r2SCAN meta-GGA predicts that orthorhombic SmAsTe [#62] has an energy required to release solid Te of 0.61 eV per atom. r2SCAN meta-GGA predicts that cubic AcRhTe [#216] (remark: the crystal is unstable) has an energy required to release solid Te of 0.31 eV per atom.